Calculated properties

When perovskite CaTiO3 with 1 K for Ca and 1 Nb for Ti per 8 formula units (one quasi-random cell, stress-free) is calculated with HSE06 on r2SCAN+rVV10 geometries (remark: not checked against measurements; the perovskite cell's tilts and polarity may come from its cation order), the energy relative to 0.875 perovskite CaTiO3 + 0.125 perovskite KNbO3 is 81.9 meV per formula unit.